Simulation summary

r2SCAN+rVV10 with HSE06 band edges gives the hexagonal Hf₅Si₃(101̄0)/orthorhombic Pb₂OClF(010) interface (remark: this method failed a lab check: a barrier's change between two metals on one substrate) an electron barrier of 0.73 eV and a hole barrier of 2.61 eV.